With r2SCAN-D4/SMD//B3LYP-D4, we obtain for the aqueous oxidation of the Si-H bond of Si(SiH3)F2-H (a cluster model of silicon) by H2O2 with HCl (3 further explicit waters, etchant at 1 mol/L, its parts already together, multistep oxidation) (remark: this method missed its lab check; in ωB97M-V/SMD it lies below a neighboring minimum, so is no barrier from that side) a free energy of TS1 (Si–O formation with H transfer) relative to the isolated reactants at 25 °C of 36.2 kJ/mol.

Calculations on the aqueous cleavage of the Si-O bond of SiF3-OAl(OH)3⁻ (a cluster model of a silicate of Al) by F⁻ (3 further explicit waters, etchant at 1 mol/L, associative path) with ωB97M-V/SMD//B3LYP-D4 (remark: this method missed its lab check; in ωB97M-V/SMD it lies below a neighboring minimum, so is no barrier from that side; continuum solvation is poor at so high a charge; includes the metal's uptake of water; the metal may hold too few waters; forms with a further bridge, which can be much lower, were left out) yield a ΔG‡(TS1) vs. separated reactants (Si–F formation, 25 °C) of 36.2 kJ/mol.

With LC-ωPBE-D3(BJ)/SMD//B3LYP-D4, we obtain for the aqueous cleavage of the Si-Si bond of SiF3-SiH2BH3⁻ (a cluster model of boron-doped silicon) by F⁻ (3 further explicit waters, etchant at 1 mol/L, associative path) (remark: this method missed its lab check; no saddle was found, so a constrained structure stands in for it; in ωB97M-V/SMD it lies below a neighboring minimum, so is no barrier from that side; continuum solvation is poor at so high a charge) a ΔG‡(TS1) vs. separated reactants (Si–F formation, 25 °C) of 42.3 kJ/mol.

Calculations on the aqueous oxidation of the Si-Ge bond of Si(OH)F2-GeH3 (a cluster model of SiGe) by HO2⁻ (3 further explicit waters, etchant at 1 mol/L, multistep oxidation) with ωB97M-V/C-PCM//B3LYP-D4 (remark: this method missed its lab check; no saddle was found, so a constrained structure stands in for it) yield a ΔG‡(TS1) vs. separated reactants (Si–O formation, 25 °C) of 13.0 kJ/mol.

With r2SCAN-D4/SMD//B3LYP-D4, we obtain for Si(OH)3-OH(aq) hydrolysis via Si–O scission (4 further explicit waters, in pure water, associative path) (remark: this method missed its lab check; in ωB97M-V/SMD it lies below a neighboring minimum, so is no barrier from that side) a free energy of TS1 (Si–O formation with H transfer) relative to the isolated reactants at 25 °C of 65.0 kJ/mol and a Gibbs free energy of TS2 (2 H transfers) relative to the separated reactants at 25 °C of 70.2 kJ/mol.

Calculations on the Ga–O bond-breaking reaction of the Ga2O3 model cluster Ga(OH)2(H2O)-OGa(OH)2(H2O) with HO2⁻ (O–O bond retained) in water (3 further explicit waters, etchant at 1 mol/L, a path on which the metal first binds the new group) with PBE0-D3(BJ)/SMD//B3LYP-D4 (remark: this method missed its lab check; includes the metal's uptake of water; the metal may hold too few waters; forms with a further bridge, which can be much lower, were left out) yield a free energy of TS1 (Ga–O formation with H transfer) relative to the isolated reactants at 25 °C of -9.0 kJ/mol, a ΔG(separated reactants → intermediate) at 25 °C, with the bond still intact and a new ligand other than water on the metal of -54.6 kJ/mol and a ΔG(isolated reactants → transition state 2) for cleavage of the Ga–O bond at 25 °C of -15.6 kJ/mol.

With ωB97M-V/SMD//B3LYP-D4, we obtain for the aqueous oxidation of the Si-Si bond of SiH(NH2)2-SiH3 (a cluster model of silicon-rich nitride) by H2O2 (3 further explicit waters, etchant at 1 mol/L, multistep oxidation) (remark: this method missed its lab check; no saddle was found, so a constrained structure stands in for it) a ΔG‡(TS1) vs. separated reactants (Si–O formation, 25 °C) of 59.6 kJ/mol.

Calculations on rupture of the B-O bond in the BSG cluster model BF2-OSi(OH)3 by HF with HCl (aq) (3 further explicit waters, etchant at 1 mol/L, its parts already together, associative path) with LC-ωPBE-D3(BJ)/SMD//B3LYP-D4 (remark: this method missed its lab check; no saddle was found, so a constrained structure stands in for it) yield a free energy of TS1 (B–F formation with H transfer) relative to the isolated reactants at 25 °C of 20.3 kJ/mol and a G_rel of the 3rd TS (B-O bond-breaking step, T = 25 °C, zero at isolated reactants) of 42.4 kJ/mol.

With ωB97M-V/SMD//B3LYP-D4, we obtain for aqueous cleavage of the Hf-O bond in Hf(OH)3-OAl(OH)2(H2O) (cluster model of doped or mixed HfO2) by H2O2 with its O-O bond intact (3 further explicit waters, etchant at 1 mol/L, a path on which the metal first binds the new group) (remark: this method missed its lab check; includes the metal's uptake of water; the metal may hold too few waters; forms with a further bridge, which can be much lower, were left out) a ΔG‡(TS1) vs. separated reactants (Hf–O formation, 25 °C) of -51.8 kJ/mol and a ΔG(separated reactants → TS3) at 25 °C with 3 H transfers in TS3 of -56.2 kJ/mol.

With ωB97M-V/C-PCM//B3LYP-D4, we obtain for the aqueous oxidation of the Si-Sb bond of SiH2(OH)-SbH2 (a cluster model of antimony-doped silicon) by H2O2 with F⁻ (3 further explicit waters, etchant at 1 mol/L, its parts already together, multistep oxidation) (remark: this method missed its lab check) a free energy of TS1 (Si–O formation with H transfer) relative to the isolated reactants at 25 °C of 53.3 kJ/mol, a ΔG for forming the first intermediate, an adduct, from the separate reactants at 25 °C of 27.8 kJ/mol, a ΔG(separated reactants → Int2) at 25 °C, with the bond cleaved and a new substituent on the central atom of 10.8 kJ/mol, a Gibbs energy of the third transition state relative to the separated reactants (Sb-O forms, O-O breaks and 3 H transfers, 25 °C) of 58.3 kJ/mol and a Gibbs free energy change from the separated reactants to the product complex at 25 °C of -399.0 kJ/mol.

Calculations on hydrolysis of SiF3–OSi(OH)F2 (a cluster mimicking SiO2) at the Si–O bond promoted by H3PO4(aq) (3 further explicit waters, etchant at 1 mol/L, associative path) with LC-ωPBE-D3(BJ)/SMD//B3LYP-D4 (remark: this method missed its lab check; no saddle was found, so a constrained structure stands in for it) yield a ΔG‡(TS1) vs. separated reactants (Si–O formation, 25 °C) of 17.6 kJ/mol.

Calculations on F⁻-induced Si–Si bond scission in the silicon model cluster SiH(SiH3)2–SiH3 in water (6 further explicit waters, etchant at 1 mol/L, direct path with no adduct) with LC-ωPBE-D3(BJ)/SMD//B3LYP-D4 (remark: this method missed its lab check; no saddle was found, so a constrained structure stands in for it) yield a Gibbs free energy change from the isolated reactants to the first transition state, where the silicon–fluorine bond forms and the silicon–silicon bond breaks, at 25 °C of 133.3 kJ/mol.